Simulation summary

the reaction Ru(cymene)(chd)* + O* → Ru(cyclo[CH2CHCHCHCHCH])(cymene)* + OH* on Ru(10-15) (chd: 1,3-cyclohexadiene, cymene: p-cymene) was studied in rev-vdW-DF2 (remark: the barrier may be far too high, as the path may not begin at the reactant's lowest pose), where its C-H bond length in the transition state (breaking bond) equals 1.42 Å, its H-O bond length in the transition state (forming bond) equals 1.36 Å, its ν‡ (magnitude of the imaginary frequency, fixed slab) equals 1434 cm⁻¹, its net charge on the adsorbate at the saddle point (Bader partitioning) equals -1.35 e and its ΔE$_{ZPE}$‡ for the forward reaction equals -0.16 eV. the reaction CH4* → CH3* + H* on Si-terminated NiSi2(111) was studied in rev-vdW-DF2, where its C-H bond length in the transition state (breaking bond) equals 1.42 Å, its ν‡ (magnitude of the imaginary frequency, fixed slab) equals 1268 cm⁻¹, its net charge on the adsorbate at the saddle point (Bader partitioning) equals -0.30 e and its ΔE$_{ZPE}$‡ for the forward reaction equals -0.12 eV. the reaction HCHO* → HCO* + H* on Ni/Si-terminated NiSi(111) was studied in rev-vdW-DF2, where its C-H bond length in the transition state (breaking bond) equals 1.72 Å, its ν‡ (magnitude of the imaginary frequency, fixed slab) equals 727 cm⁻¹, its net charge on the adsorbate at the saddle point (Bader partitioning) equals -1.66 e and its ΔE$_{ZPE}$‡ for the forward reaction equals -0.15 eV. Within rev-vdW-DF2, the bond scission of adsorbed Rh(CH$_{2}$CHCHCH$_{2}$) that gives Rh(CH$_{2}$CHCHCH)* and H* on rhodium (111) is found to have a C-H bond length in the transition state (breaking bond) of 1.60 Å, a ν‡ (magnitude of the imaginary frequency, fixed slab) of 803 cm⁻¹, a net charge on the adsorbate at the saddle point (Bader partitioning) of -0.13 e and a ΔE$_{ZPE}$‡ for the forward reaction of -0.18 eV. the CH$_{3}$N(CH)CH$_{2}$CN(CH$_{3}$)CH$_{3}$* + O* → CH$_{3}$N(C)CH$_{2}$CN(CH$_{3}$)CH$_{3}$* + OH* step on the (111) surface of Ni was studied in rev-vdW-DF2 (remark: a lower path, on which other bonds change too, may exist), where its C-H bond length in the transition state (breaking bond) equals 1.38 Å, its H-O bond length in the transition state (forming bond) equals 1.31 Å, its ν‡ (magnitude of the imaginary frequency, fixed slab) equals 1578 cm⁻¹, its net charge on the adsorbate at the saddle point (Bader partitioning) equals -1.27 e and its ΔE$_{ZPE}$‡ for the forward reaction equals -0.17 eV. the dissociation of adsorbed CH$_{3}$C into adsorbed CH$_{2}$C and H on Mo/Si-terminated tetragonal MoSi$_{2}$(110) was studied in rev-vdW-DF2, where its C-H bond length in the transition state (breaking bond) equals 1.83 Å, its ν‡ (magnitude of the imaginary frequency, fixed slab) equals 591 cm⁻¹, its net charge on the adsorbate at the saddle point (Bader partitioning) equals -1.81 e and its ΔE$_{ZPE}$‡ for the forward reaction equals -0.13 eV. Within rev-vdW-DF2, the surface dissociation step CH$_{3}$C(CH$_{2}$)CH$_{3}$* + * → CH$_{3}$C(CH$_{2}$)CH$_{2}$* + H* on N/Ti-terminated TiN(100) is found to have a C-H bond length in the transition state (breaking bond) of 1.49 Å, a ν‡ (magnitude of the imaginary frequency, fixed slab) of 1214 cm⁻¹, a net charge on the adsorbate at the saddle point (Bader partitioning) of -0.17 e and a ΔE$_{ZPE}$‡ for the forward reaction of -0.14 eV. the bond scission of adsorbed MoO(C$_{2}$H$_{5}$)Cl$_{2}$ that gives MoO(C$_{2}$H$_{4}$)Cl$_{2}$* and H* on molybdenum (110) was studied in rev-vdW-DF2, where its C-H bond length in the transition state (breaking bond) equals 1.47 Å, its ν‡ (magnitude of the imaginary frequency, fixed slab) equals 845 cm⁻¹, its net charge on the adsorbate at the saddle point (Bader partitioning) equals -2.30 e and its ΔE$_{ZPE}$‡ for the forward reaction equals -0.18 eV. the CCHCH$_{2}$CHCCH$_{2}$CH$_{2}$CHO* + O* → CCHCH$_{2}$CHCCH$_{2}$CH$_{2}$CO* + OH* step on the (111) surface of Ir was studied in rev-vdW-DF2, where its C-H bond length in the transition state (breaking bond) equals 1.27 Å, its H-O bond length in the transition state (forming bond) equals 1.39 Å, its ν‡ (magnitude of the imaginary frequency, fixed slab) equals 1010 cm⁻¹, its net charge on the adsorbate at the saddle point (Bader partitioning) equals -1.42 e and its ΔE$_{ZPE}$‡ for the forward reaction equals -0.16 eV. the reaction iPr-amd* → CH3CH(CH3)NC(CH3)NC(CH3)CH3* + H* on Cu(111) (iPr-amd: N,N'-diisopropylacetamidinate) was studied in rev-vdW-DF2, where its C-H bond length in the transition state (breaking bond) equals 1.86 Å, its ν‡ (magnitude of the imaginary frequency, fixed slab) equals 424 cm⁻¹, its net charge on the adsorbate at the saddle point (Bader partitioning) equals -0.41 e and its ΔE$_{ZPE}$‡ for the forward reaction equals -0.20 eV. Within rev-vdW-DF2, loss of one H atom from adsorbed CH$_{3}$CH$_{2}$CHC to the surface, forming CH$_{3}$CHCHC* and H*, on Si-terminated NbSi$_{2}$(10$\bar{1}$2) is found to have a C-H bond length in the transition state (breaking bond) of 1.66 Å, a ν‡ (magnitude of the imaginary frequency, fixed slab) of 629 cm⁻¹, a net charge on the adsorbate at the saddle point (Bader partitioning) of -1.67 e and a ΔE$_{ZPE}$‡ for the forward reaction of -0.17 eV. Within rev-vdW-DF2, the surface dissociation step CH$_{3}$CH(CH$_{3}$)NCCH$_{3}$* + * → CH$_{3}$CH(CH$_{3}$)NCCH$_{2}$* + H* on Al/Ni-terminated NiAl(110) is found to have a C-H bond length in the transition state (breaking bond) of 1.44 Å, a ν‡ (magnitude of the imaginary frequency, fixed slab) of 835 cm⁻¹, a net charge on the adsorbate at the saddle point (Bader partitioning) of -1.44 e and a ΔE$_{ZPE}$‡ for the forward reaction of -0.15 eV.